* YSc3O6 in P2_1/m, #11, (30-1) slab: r2SCAN meta-GGA electron affinity (semilocal DFT) 3.47 eV, ionization energy (IE) calculated with a semilocal XC functional 6.66 eV